DFT results

[HSE] Zn4SeS3 (space group P-43m), interstitial C, an ordered alloy (remark: a lower state may be missing; the host's gap may be too narrow; this method missed its lab check): transition level above valence band (+1/0) = 1.18 eV, transition level below conduction band (+1/0) = 1.85 eV, transition level above valence band (0/-1) = 2.31 eV, transition level below conduction band (0/-1) = 0.72 eV
[HSE] monoclinic gallia, Li–vacancy defect pair (LiGa–VO), on the Ga site with 4 O neighbours at a mean 1.84 Å and the O site with 3 Ga neighbours at a mean 1.91 Å, net spin 2 μB at charge +2 and 1 μB at charge +1: transition level above valence band (+2/+1) = 0.64 eV, transition level below conduction band (+2/+1) = 3.57 eV
[r²SCAN] an extra Au atom in fluorosilicate glass (SiOF) with 7% F, mean over cells' lowest sites (remark: not checked against measurements; the glass is a bond-switching model; charge or spin leaves the guest in some cells; an electronic state is unsure; inside a band): transition level above valence band (+3/+2) = -1.69 eV
[r²SCAN] magnesia, Co substituting for Mg (CoMg), net spin 0 μB at charge +1 and 1 μB at charge 0, in a metastable form at charge 0 (remark: the spin is unsure; a lower electronic state was found; this method missed its lab check): transition level above valence band (+1/0) = 2.13 eV, transition level below conduction band (+1/0) = 3.56 eV